First-principles data

We ran r²SCAN+U on Li4FeTeO6 (C2) and found that its electron effective mass for density of states calculations is 0.40 m₀, its electron effective density of states (Nc) at 300 K is 6.2e+18 cm⁻³, its gap to the next-higher conduction band in the same spin channel is 3.31 eV, its exchange splitting between the conduction band minima of the two spin channels is 0.11 eV, its hole effective mass m_p* is 9.7 m₀ and its density of states effective mass of holes is 8.7 m₀.
When RbKGeBr4 (No. 107) is calculated with r²SCAN+rVV10, the electron effective mass for density of states calculations is 0.87 m₀, the electron effective density of states (Nc) at 300 K is 2e+19 cm⁻³, the energy difference between the first and second conduction bands is 0.00 eV, the hole effective mass m_p* is 0.15 m₀, the density of states effective mass of holes is 0.59 m₀ and the effective valence band density of states (300 K) is 1.1e+19 cm⁻³.
When YCoS3 (No. 62) is calculated with r2SCAN, the electron effective mass for density of states calculations is 3.9 m₀, the electron effective density of states (Nc) at 300 K is 1.9e+20 cm⁻³, the energy difference between the first and second conduction bands is 0.00 eV, the hole effective mass m_p* is 0.55 m₀, the density of states effective mass of holes is 0.69 m₀ and the effective valence band density of states (300 K) is 1.4e+19 cm⁻³.
When BiOAt (No. 129) is calculated with r²SCAN+rVV10, the electron effective mass for density of states calculations is 0.47 m₀, the electron effective density of states (Nc) at 300 K is 8.1e+18 cm⁻³, the energy difference between the first and second conduction bands is 0.50 eV, the hole effective mass m_p* is 0.53 m₀, the density of states effective mass of holes is 3.0 m₀ and the effective valence band density of states (300 K) is 1.3e+20 cm⁻³.
We ran r2SCAN on CsRbGeO3 (C2/m) and found that its electron effective mass for density of states calculations is 0.42 m₀, its electron effective density of states (Nc) at 300 K is 6.9e+18 cm⁻³, its energy difference between the first and second conduction bands is 1.99 eV, its hole effective mass m_p* is 14 m₀, its density of states effective mass of holes is 17 m₀ and its effective valence band density of states (300 K) is 1.7e+21 cm⁻³.
We ran r2SCAN on CsKNp2O7 (No. 123) and found that its electron effective mass for density of states calculations is 11 m₀, its electron effective density of states (Nc) at 300 K is 9.7e+20 cm⁻³, its gap to the next-higher conduction band in the same spin channel is 0.00 eV, its density of states effective mass of holes is 47 m₀, its effective valence band density of states (300 K) is 8e+21 cm⁻³ and its ΔE to next VB (same spin) is 0.00 eV.
We ran r²SCAN+rVV10 on C12H32Br2NiO4S6 (No. 2) and found that its electron effective mass for density of states calculations is 14 m₀, its electron effective density of states (Nc) at 300 K is 1.3e+21 cm⁻³, its gap to the next-higher conduction band in the same spin channel is 0.07 eV, its hole effective mass m_p* is 36 m₀, its density of states effective mass of holes is 10 m₀ and its effective valence band density of states (300 K) is 8.4e+20 cm⁻³.
When C10H13ClN3O3P (No. 2) is calculated with r²SCAN+rVV10, the electron effective mass for density of states calculations is 8.9 m₀, the electron effective density of states (Nc) at 300 K is 6.7e+20 cm⁻³, the energy difference between the first and second conduction bands is 0.04 eV, the hole effective mass m_p* is 11 m₀, the density of states effective mass of holes is 10 m₀ and the effective valence band density of states (300 K) is 7.9e+20 cm⁻³.
We ran r²SCAN+rVV10 on CsGaSe3 (No. 14) and found that its electron effective mass for density of states calculations is 1.4 m₀, its electron effective density of states (Nc) at 300 K is 4.3e+19 cm⁻³, its energy difference between the first and second conduction bands is 0.07 eV, its hole effective mass m_p* is 1.6 m₀, its density of states effective mass of holes is 2.1 m₀ and its effective valence band density of states (300 K) is 7.8e+19 cm⁻³.
When Ca2HgPb (Fm-3m) is calculated with r2SCAN, the electron effective mass for density of states calculations is 1.6 m₀, the electron effective density of states (Nc) at 300 K is 5e+19 cm⁻³, the energy difference between the first and second conduction bands is 0.00 eV, the hole effective mass m_p* is 0.091 m₀, the density of states effective mass of holes is 0.65 m₀ and the effective valence band density of states (300 K) is 1.3e+19 cm⁻³.
When cesium closo-dodecaborate (No. 202) is calculated with r2SCAN, the electron effective mass for density of states calculations is 0.56 m₀, the electron effective density of states (Nc) at 300 K is 1.1e+19 cm⁻³, the energy difference between the first and second conduction bands is 1.24 eV, the hole effective mass m_p* is 45 m₀, the density of states effective mass of holes is 50 m₀ and the effective valence band density of states (300 K) is 8.8e+21 cm⁻³.
We ran r²SCAN+U on InCr(BO3)2 (No. 148) and found that its electron effective mass for density of states calculations is 9.9 m₀, its electron effective density of states (Nc) at 300 K is 7.8e+20 cm⁻³, its gap to the next-higher conduction band in the same spin channel is 0.09 eV, its exchange splitting between the conduction band minima of the two spin channels is 0.48 eV, its hole effective mass m_p* is 3.5 m₀ and its density of states effective mass of holes is 7.3 m₀.
We ran r²SCAN+rVV10 on BaMgGeSe4 (No. 11) and found that its electron effective mass for density of states calculations is 0.88 m₀, its electron effective density of states (Nc) at 300 K is 2.1e+19 cm⁻³, its energy difference between the first and second conduction bands is 0.26 eV, its hole effective mass m_p* is 0.90 m₀, its density of states effective mass of holes is 2.6 m₀ and its effective valence band density of states (300 K) is 1.1e+20 cm⁻³.
We ran r²SCAN+rVV10 on C24H18N6O2 (P-1) and found that its electron effective mass for density of states calculations is 4.0 m₀, its electron effective density of states (Nc) at 300 K is 2e+20 cm⁻³, its energy difference between the first and second conduction bands is 1.48 eV, its hole effective mass m_p* is 3.7 m₀, its density of states effective mass of holes is 3.5 m₀ and its effective valence band density of states (300 K) is 1.6e+20 cm⁻³.
We ran r²SCAN+rVV10 on C10H15LiO2S (No. 2) and found that its electron effective mass for density of states calculations is 9.6 m₀, its electron effective density of states (Nc) at 300 K is 7.4e+20 cm⁻³, its energy difference between the first and second conduction bands is 0.13 eV, its hole effective mass m_p* is 41 m₀, its density of states effective mass of holes is 18 m₀ and its effective valence band density of states (300 K) is 1.9e+21 cm⁻³.
We ran r²SCAN+U+rVV10 on Rb3Tl3CrCl8 (No. 12) and found that its electron effective mass for density of states calculations is 3.6 m₀, its electron effective density of states (Nc) at 300 K is 1.7e+20 cm⁻³, its gap to the next-higher conduction band in the same spin channel is 0.90 eV, its exchange splitting between the conduction band minima of the two spin channels is 0.74 eV, its hole effective mass m_p* is 22 m₀ and its density of states effective mass of holes is 7.1 m₀.
When Na3NdTb2Se6 (No. 12) is calculated with r²SCAN+rVV10, the electron effective mass for density of states calculations is 1.3 m₀, the electron effective density of states (Nc) at 300 K is 3.6e+19 cm⁻³, the energy difference between the first and second conduction bands is 0.37 eV, the hole effective mass m_p* is 0.93 m₀, the density of states effective mass of holes is 1.7 m₀ and the effective valence band density of states (300 K) is 5.7e+19 cm⁻³.
We ran r2SCAN on GdSeF (No. 129) and found that its electron effective mass for density of states calculations is 0.54 m₀, its electron effective density of states (Nc) at 300 K is 1e+19 cm⁻³, its gap to the next-higher conduction band in the same spin channel is 0.57 eV, its hole effective mass m_p* is 0.63 m₀, its density of states effective mass of holes is 1.5 m₀ and its effective valence band density of states (300 K) is 4.6e+19 cm⁻³.
When CsLaPdO3 (No. 12) is calculated with r2SCAN, the electron effective mass for density of states calculations is 1.7 m₀, the electron effective density of states (Nc) at 300 K is 5.4e+19 cm⁻³, the energy difference between the first and second conduction bands is 0.10 eV, the hole effective mass m_p* is 3.1 m₀, the density of states effective mass of holes is 6.2 m₀ and the effective valence band density of states (300 K) is 3.9e+20 cm⁻³.
We ran r²SCAN+rVV10 on Cs2AgYBr6 (Fm-3m) and found that its electron effective mass for density of states calculations is 1.0 m₀, its electron effective density of states (Nc) at 300 K is 2.6e+19 cm⁻³, its energy difference between the first and second conduction bands is 0.12 eV, its hole effective mass m_p* is 0.88 m₀, its density of states effective mass of holes is 7.1 m₀ and its effective valence band density of states (300 K) is 4.7e+20 cm⁻³.
When Na2PmYS4 (P2/m) is calculated with r2SCAN, the electron effective mass for density of states calculations is 1.0 m₀, the electron effective density of states (Nc) at 300 K is 2.7e+19 cm⁻³, the energy difference between the first and second conduction bands is 0.03 eV, the hole effective mass m_p* is 1.3 m₀, the density of states effective mass of holes is 2.8 m₀ and the effective valence band density of states (300 K) is 1.2e+20 cm⁻³.
When Pb(VO)2(PO4)2 (No. 14) is calculated with r²SCAN+U, the electron effective mass for density of states calculations is 18 m₀, the electron effective density of states (Nc) at 300 K is 1.9e+21 cm⁻³, the gap to the next-higher conduction band in the same spin channel is 0.00 eV, the hole effective mass m_p* is 20 m₀, the density of states effective mass of holes is 12 m₀ and the effective valence band density of states (300 K) is 1.1e+21 cm⁻³.
We ran r²SCAN+U on La2NiRuO6 (No. 148) and found that its electron effective mass for density of states calculations is 2.4 m₀, its electron effective density of states (Nc) at 300 K is 9.2e+19 cm⁻³, its gap to the next-higher conduction band in the same spin channel is 0.24 eV, its exchange splitting between the conduction band minima of the two spin channels is 1.29 eV, its hole effective mass m_p* is 7.7 m₀ and its density of states effective mass of holes is 9.7 m₀.
When yttrium molybdate (No. 32) is calculated with r2SCAN, the electron effective mass for density of states calculations is 2.5 m₀, the electron effective density of states (Nc) at 300 K is 1e+20 cm⁻³, the energy difference between the first and second conduction bands is 0.03 eV, the density of states effective mass of holes is 23 m₀, the effective valence band density of states (300 K) is 2.9e+21 cm⁻³ and the energy separation ΔE to the next valence band is 0.00 eV.
We ran r²SCAN+rVV10 on C6H6N4O3Pb (P-1) and found that its electron effective mass for density of states calculations is 8.5 m₀, its electron effective density of states (Nc) at 300 K is 6.2e+20 cm⁻³, its energy difference between the first and second conduction bands is 0.35 eV, its hole effective mass m_p* is 4.7 m₀, its density of states effective mass of holes is 6.3 m₀ and its effective valence band density of states (300 K) is 4e+20 cm⁻³.
We ran r²SCAN+rVV10 on Cs2GeI2Cl4 (No. 139) and found that its electron effective mass for density of states calculations is 0.45 m₀, its electron effective density of states (Nc) at 300 K is 7.5e+18 cm⁻³, its energy difference between the first and second conduction bands is 4.31 eV, its hole effective mass m_p* is 1.4 m₀, its density of states effective mass of holes is 3.1 m₀ and its effective valence band density of states (300 K) is 1.4e+20 cm⁻³.
We ran r2SCAN on Li4In3RhO8 (R-3m) and found that its electron effective mass for density of states calculations is 2.7 m₀, its electron effective density of states (Nc) at 300 K is 1.1e+20 cm⁻³, its energy difference between the first and second conduction bands is 0.71 eV, its hole effective mass m_p* is 11 m₀, its density of states effective mass of holes is 18 m₀ and its effective valence band density of states (300 K) is 1.8e+21 cm⁻³.
We ran r2SCAN on Ba2YCu2F11 (No. 145) and found that its electron effective mass for density of states calculations is 20 m₀, its electron effective density of states (Nc) at 300 K is 2.3e+21 cm⁻³, its gap to the next-higher conduction band in the same spin channel is 0.00 eV, its exchange splitting between the conduction band minima of the two spin channels is 0.09 eV, its density of states effective mass of holes is 14 m₀ and its effective valence band density of states (300 K) is 1.4e+21 cm⁻³.
We ran r²SCAN+rVV10 on Rb2SrThSe4 (No. 10) and found that its electron effective mass for density of states calculations is 0.96 m₀, its electron effective density of states (Nc) at 300 K is 2.4e+19 cm⁻³, its energy difference between the first and second conduction bands is 0.81 eV, its hole effective mass m_p* is 1.1 m₀, its density of states effective mass of holes is 1.8 m₀ and its effective valence band density of states (300 K) is 5.9e+19 cm⁻³.
When Ba2CuIrO6 (No. 87) is calculated with r2SCAN, the electron effective mass for density of states calculations is 3.7 m₀, the electron effective density of states (Nc) at 300 K is 1.8e+20 cm⁻³, the gap to the next-higher conduction band in the same spin channel is 0.12 eV, the hole effective mass m_p* is 4.6 m₀, the density of states effective mass of holes is 7.1 m₀ and the effective valence band density of states (300 K) is 4.7e+20 cm⁻³.
We ran r²SCAN+rVV10 on Li2CdPuCl8 (P2/m) and found that its electron effective mass for density of states calculations is 9.2 m₀, its electron effective density of states (Nc) at 300 K is 7e+20 cm⁻³, its gap to the next-higher conduction band in the same spin channel is 0.05 eV, its exchange splitting between the conduction band minima of the two spin channels is 1.16 eV, its hole effective mass m_p* is 2.3 m₀ and its density of states effective mass of holes is 3.7 m₀.
We ran r²SCAN+rVV10 on NH4HCO2 (No. 7) and found that its electron effective mass for density of states calculations is 2.1 m₀, its electron effective density of states (Nc) at 300 K is 7.6e+19 cm⁻³, its energy difference between the first and second conduction bands is 0.27 eV, its hole effective mass m_p* is 3.0 m₀, its density of states effective mass of holes is 3.7 m₀ and its effective valence band density of states (300 K) is 1.8e+20 cm⁻³.